First-principles data

YAgSb2 (space group P4/nmm), 121Sb Mössbauer spectrum; r2SCAN; site-averaged isomer shift δIS (rel. to InSb) -0.07 mm/s
Hg2Sb3Br (space group C2/c), 121Sb Mössbauer spectrum; r2SCAN+rVV10; site-averaged isomer shift δIS (rel. to InSb) -1.54 mm/s
La2PdSb2 (space group P63mc), antimony-121 Mössbauer spectra; r2SCAN+rVV10; site-averaged isomer shift δIS (rel. to InSb) 1.50 mm/s
La2Rh3AgSb4 (space group P-4m2), antimony-121 Mössbauer spectra; r2SCAN; site-averaged isomer shift δIS (rel. to InSb) 1.61 mm/s
Ra2NiSb2 (space group C2/m), 121Sb Mössbauer spectrum; r2SCAN+rVV10; site-averaged isomer shift δIS (rel. to InSb) 0.77 mm/s
Y5Sb4S (space group Immm), antimony-121 Mössbauer spectra; r2SCAN+rVV10; site-averaged isomer shift δIS (rel. to InSb) 1.56 mm/s
Ca2Pd4ZnSb3 (space group P-4m2), antimony-121 Mössbauer spectra; r2SCAN; site-averaged isomer shift δIS (rel. to InSb) 1.56 mm/s
Ca3NiSb3 (space group C2/m), antimony-121 Mössbauer spectra; r2SCAN+rVV10; site-averaged isomer shift δIS (rel. to InSb) 0.72 mm/s
IrPdSb4 (space group P21/c), antimony-121 Mössbauer spectra; r2SCAN; site-averaged isomer shift δIS (rel. to InSb) -0.54 mm/s
Y4GeSb2As (space group P2/m), antimony-121 Mössbauer spectra; r2SCAN+rVV10; site-averaged isomer shift δIS (rel. to InSb) 1.15 mm/s
La2Pt4GaSb3 (space group P-4m2), antimony-121 Mössbauer spectra; r2SCAN; site-averaged isomer shift δIS (rel. to InSb) 2.01 mm/s
Pb2Sb2O7 (space group Ima2), antimony-121 Mössbauer spectra; r2SCAN; site-averaged isomer shift δIS (rel. to InSb) 7.94 mm/s
La2RhIr3Sb4 (space group P-4m2), antimony-121 Mössbauer spectra; r2SCAN; site-averaged isomer shift δIS (rel. to InSb) 2.26 mm/s
ordered Sb2Se2.625S0.375 (space group P-1), antimony-121 Mössbauer spectra; r2SCAN+rVV10; site-averaged isomer shift δIS (rel. to InSb) -5.95 mm/s
Nd3Pt7Sb4 (space group C2/m), 121Sb Mössbauer spectrum; r2SCAN; site-averaged isomer shift δIS (rel. to InSb) 1.35 mm/s
BiSb2Te3 (space group P-3m1), 121Sb Mössbauer spectrum; r2SCAN+rVV10; site-averaged isomer shift δIS (rel. to InSb) -4.60 mm/s
kermesite (Sb2OS2), antimony-121 Mössbauer spectra; r2SCAN+rVV10; site-averaged isomer shift δIS (rel. to InSb) -4.84 mm/s
Sb3TeCl7 (space group Cm), antimony-121 Mössbauer spectra; r2SCAN+rVV10; site-averaged isomer shift δIS (rel. to InSb) -7.93 mm/s
Au5Sb3 (space group P4/mmm), 121Sb Mössbauer spectrum; r2SCAN; site-averaged isomer shift δIS (rel. to InSb) -1.76 mm/s
Zr10MnSb5 (space group I422), 121Sb Mössbauer spectrum; r2SCAN; site-averaged isomer shift δIS (rel. to InSb) 2.29 mm/s
La2NiIr3Sb4 (space group P-4m2), antimony-121 Mössbauer spectra; r2SCAN; site-averaged isomer shift δIS (rel. to InSb) 2.22 mm/s
Ca2Sc3Sb4 (space group P21/c), antimony-121 Mössbauer spectra; r2SCAN+rVV10; site-averaged isomer shift δIS (rel. to InSb) 1.33 mm/s
Gd2ZnSb4 (space group P-4m2), antimony-121 Mössbauer spectra; r2SCAN+rVV10; site-averaged isomer shift δIS (rel. to InSb) -0.06 mm/s
NiCuSb4 (space group P21/c), antimony-121 Mössbauer spectra; r2SCAN; site-averaged isomer shift δIS (rel. to InSb) -1.46 mm/s